Relaxed structures from a DFT study of CH3I adsorbed on Si-terminated ZrSi2(021) (axes c < a < b)

They can include metastable forms and reference structures, such as a clean host or a free molecule. Learned potentials proposed many of the starting structures, and made any amorphous part.

A slab (CH3ISi36Zr18), relaxed in rev-vdW-DF2 with the first 30 atoms held:
59
Lattice="9.9472 0 0 -3.7619 9.2084 0 0 0 27.5" pbc="T T F"
Si 2.498 0.55 6
Si 4.559 3.619 6
Si 6.621 6.689 6
Si 7.399 1.712 6.352
Si -0.487 4.781 6.352
Si 1.575 7.851 6.352
Zr 9.669 0.187 7.045
Zr 1.783 3.256 7.045
Zr 3.845 6.326 7.045
Zr 4.782 1.242 7.301
Zr 6.844 4.311 7.301
Zr -1.041 7.381 7.301
Si -0.833 2.787 7.993
Si 1.229 5.856 7.993
Si 3.291 8.926 7.993
Si 2.007 0.879 8.345
Si 4.068 3.949 8.345
Si 6.13 7.018 8.345
Si 5.917 2.707 9.291
Si -1.969 5.777 9.291
Si 0.093 8.846 9.291
Si 8.756 0.8 9.642
Si 0.871 3.869 9.642
Si 2.932 6.939 9.642
Zr 3.141 2.345 10.335
Zr 5.202 5.414 10.335
Zr -2.683 8.484 10.335
Zr 6.14 0.33 10.591
Zr 8.202 3.4 10.591
Zr 0.316 6.469 10.591
Si 0.509 1.885 11.297
Si 2.579 4.956 11.277
Si 4.635 8.016 11.277
Si 5.408 3.057 11.657
Si -2.485 6.115 11.657
Si -0.422 9.192 11.653
Si 7.243 1.828 12.6
Si -0.653 4.881 12.6
Si 1.404 7.966 12.585
Si 2.259 2.95 13.001
Si 4.331 6 13.017
Si -3.577 9.072 13.001
Zr 4.564 1.391 13.619
Zr 6.635 4.452 13.647
Zr -1.262 7.527 13.618
Zr 1.674 5.567 13.863
Zr 3.727 8.623 13.863
Zr -0.38 2.483 13.979
Si 1.903 0.948 14.421
Si 3.876 4.073 14.542
Si 5.943 7.15 14.542
Si 6.983 1.954 14.928
Si -0.869 5.076 14.927
Si 1.201 8.102 14.92
I 0.303 2.036 16.881
H 7.796 2.623 17.941
H -1.123 4.117 17.943
C -1.173 3.051 18.185
H -0.873 2.843 19.216

A slab (CH3ISi36Zr18), relaxed in rev-vdW-DF2 with the first 30 atoms held:
59
Lattice="9.9472 0 0 -3.7619 9.2084 0 0 0 27.5" pbc="T T F"
Si 2.498 0.55 6
Si 4.559 3.619 6
Si 6.621 6.689 6
Si 7.399 1.712 6.352
Si -0.487 4.781 6.352
Si 1.575 7.851 6.352
Zr 9.669 0.187 7.045
Zr 1.783 3.256 7.045
Zr 3.845 6.326 7.045
Zr 4.782 1.242 7.301
Zr 6.844 4.311 7.301
Zr -1.041 7.381 7.301
Si -0.833 2.787 7.993
Si 1.229 5.856 7.993
Si 3.291 8.926 7.993
Si 2.007 0.879 8.345
Si 4.068 3.949 8.345
Si 6.13 7.018 8.345
Si 5.917 2.707 9.291
Si -1.969 5.777 9.291
Si 0.093 8.846 9.291
Si 8.756 0.8 9.642
Si 0.871 3.869 9.642
Si 2.932 6.939 9.642
Zr 3.141 2.345 10.335
Zr 5.202 5.414 10.335
Zr -2.683 8.484 10.335
Zr 6.14 0.33 10.591
Zr 8.202 3.4 10.591
Zr 0.316 6.469 10.591
Si 0.516 1.888 11.276
Si 2.573 4.947 11.273
Si 4.634 8.023 11.295
Si 5.4 3.044 11.661
Si -2.488 6.128 11.658
Si -0.415 9.196 11.659
Si 7.234 1.811 12.605
Si -0.662 4.902 12.588
Si 1.417 7.967 12.595
Si 2.269 2.932 13.023
Si 4.294 5.994 12.987
Si -3.565 9.102 12.997
Zr 6.619 4.465 13.622
Zr -1.262 7.535 13.63
Zr 4.569 1.381 13.653
Zr -0.39 2.502 13.862
Zr 1.664 5.559 13.856
Zr 3.744 8.623 13.948
Si 6.003 7.085 14.382
Si 1.81 1.003 14.543
Si 3.883 4.091 14.542
Si 6.993 2.024 14.936
Si -0.857 5.035 14.927
Si 1.179 8.091 14.929
I 4.309 8.842 16.971
H 3.739 6.215 17.271
H 5.51 6.478 17.53
C 4.5 6.819 17.774
H 4.331 6.892 18.852

A slab (CH3ISi36Zr18), relaxed in rev-vdW-DF2 with the first 30 atoms held:
59
Lattice="9.9472 0 0 -3.7619 9.2084 0 0 0 27.5" pbc="T T F"
Si 2.498 0.55 6
Si 4.559 3.619 6
Si 6.621 6.689 6
Si 7.399 1.712 6.352
Si -0.487 4.781 6.352
Si 1.575 7.851 6.352
Zr 9.669 0.187 7.045
Zr 1.783 3.256 7.045
Zr 3.845 6.326 7.045
Zr 4.782 1.242 7.301
Zr 6.844 4.311 7.301
Zr -1.041 7.381 7.301
Si -0.833 2.787 7.993
Si 1.229 5.856 7.993
Si 3.291 8.926 7.993
Si 2.007 0.879 8.345
Si 4.068 3.949 8.345
Si 6.13 7.018 8.345
Si 5.917 2.707 9.291
Si -1.969 5.777 9.291
Si 0.093 8.846 9.291
Si 8.756 0.8 9.642
Si 0.871 3.869 9.642
Si 2.932 6.939 9.642
Zr 3.141 2.345 10.335
Zr 5.202 5.414 10.335
Zr -2.683 8.484 10.335
Zr 6.14 0.33 10.591
Zr 8.202 3.4 10.591
Zr 0.316 6.469 10.591
Si 0.509 1.885 11.297
Si 2.579 4.956 11.277
Si 4.635 8.016 11.277
Si 5.408 3.057 11.657
Si -2.485 6.115 11.657
Si -0.422 9.192 11.653
Si 7.243 1.828 12.6
Si -0.653 4.881 12.6
Si 1.404 7.966 12.585
Si 2.258 2.95 13.001
Si 4.331 5.999 13.017
Si -3.577 9.071 13.001
Zr 4.563 1.391 13.619
Zr 6.635 4.452 13.647
Zr -1.262 7.527 13.619
Zr 1.673 5.567 13.863
Zr 3.726 8.623 13.863
Zr -0.381 2.482 13.979
Si 1.904 0.949 14.421
Si 3.876 4.073 14.542
Si 5.943 7.149 14.542
Si 6.982 1.954 14.927
Si -0.868 5.074 14.928
Si 1.201 8.102 14.92
I 0.293 2.02 16.881
H 7.776 2.584 17.93
H -1.148 4.08 17.961
C -1.197 3.011 18.188
H -0.904 2.789 19.218

A slab (CH3ISi36Zr18), relaxed in rev-vdW-DF2 with the first 30 atoms held:
59
Lattice="9.9472 0 0 -3.7619 9.2084 0 0 0 27.5" pbc="T T F"
Si 2.498 0.55 6
Si 4.559 3.619 6
Si 6.621 6.689 6
Si 7.399 1.712 6.352
Si -0.487 4.781 6.352
Si 1.575 7.851 6.352
Zr 9.669 0.187 7.045
Zr 1.783 3.256 7.045
Zr 3.845 6.326 7.045
Zr 4.782 1.242 7.301
Zr 6.844 4.311 7.301
Zr -1.041 7.381 7.301
Si -0.833 2.787 7.993
Si 1.229 5.856 7.993
Si 3.291 8.926 7.993
Si 2.007 0.879 8.345
Si 4.068 3.949 8.345
Si 6.13 7.018 8.345
Si 5.917 2.707 9.291
Si -1.969 5.777 9.291
Si 0.093 8.846 9.291
Si 8.756 0.8 9.642
Si 0.871 3.869 9.642
Si 2.932 6.939 9.642
Zr 3.141 2.345 10.335
Zr 5.202 5.414 10.335
Zr -2.683 8.484 10.335
Zr 6.14 0.33 10.591
Zr 8.202 3.4 10.591
Zr 0.316 6.469 10.591
Si 0.524 1.889 11.281
Si 2.573 4.946 11.278
Si 4.636 8.024 11.269
Si 3.334 0.009 11.682
Si 5.378 3.051 11.683
Si -2.489 6.125 11.657
Si 7.21 1.832 12.595
Si -0.662 4.899 12.588
Si 1.39 7.98 12.595
Si -3.61 9.069 12.942
Si 4.32 6.035 12.964
Si 2.272 2.928 13.051
Zr 6.616 4.468 13.639
Zr -1.283 7.538 13.639
Zr 4.56 1.394 13.743
Zr 1.664 5.564 13.847
Zr -0.398 2.494 13.862
Zr 3.719 8.636 13.872
Si 1.731 0.919 14.502
Si 3.917 4.175 14.505
Si 5.943 7.162 14.513
Si 7.049 1.975 14.933
Si -0.857 5.033 14.925
Si 1.2 8.072 14.928
I 3.842 2.049 16.805
H -0.914 8.785 17.318
C 3.566 0.163 17.899
H 0.782 8.886 17.964
H 3.174 0.445 18.881

A slab (CH3ISi36Zr18), relaxed in rev-vdW-DF2 with the first 30 atoms held:
59
Lattice="9.9472 0 0 -3.7619 9.2084 0 0 0 27.5" pbc="T T F"
Si 2.498 0.55 6
Si 4.559 3.619 6
Si 6.621 6.689 6
Si 7.399 1.712 6.352
Si -0.487 4.781 6.352
Si 1.575 7.851 6.352
Zr 9.669 0.187 7.045
Zr 1.783 3.256 7.045
Zr 3.845 6.326 7.045
Zr 4.782 1.242 7.301
Zr 6.844 4.311 7.301
Zr -1.041 7.381 7.301
Si -0.833 2.787 7.993
Si 1.229 5.856 7.993
Si 3.291 8.926 7.993
Si 2.007 0.879 8.345
Si 4.068 3.949 8.345
Si 6.13 7.018 8.345
Si 5.917 2.707 9.291
Si -1.969 5.777 9.291
Si 0.093 8.846 9.291
Si 8.756 0.8 9.642
Si 0.871 3.869 9.642
Si 2.932 6.939 9.642
Zr 3.141 2.345 10.335
Zr 5.202 5.414 10.335
Zr -2.683 8.484 10.335
Zr 6.14 0.33 10.591
Zr 8.202 3.4 10.591
Zr 0.316 6.469 10.591
Si 0.512 1.876 11.278
Si 2.575 4.955 11.269
Si 4.648 8.028 11.281
Si 5.397 3.056 11.657
Si -2.489 6.147 11.682
Si -0.446 9.189 11.683
Si 7.223 1.83 12.588
Si -0.672 4.911 12.595
Si 1.386 7.971 12.594
Si 4.275 5.999 12.942
Si 2.258 2.966 12.965
Si -3.551 9.066 13.05
Zr 4.555 1.399 13.638
Zr 6.602 4.469 13.64
Zr -1.263 7.532 13.743
Zr -0.398 2.494 13.847
Zr 1.657 5.566 13.872
Zr 3.726 8.633 13.861
Si 1.855 1.105 14.504
Si 3.882 4.093 14.513
Si 5.854 7.058 14.502
Si 7.029 1.963 14.925
Si -0.861 5.002 14.929
Si 1.227 8.116 14.933
I -1.972 8.192 16.804
H 6.999 5.718 17.346
C -2.221 6.31 17.913
H -1.241 5.829 17.966
H -2.599 6.596 18.899
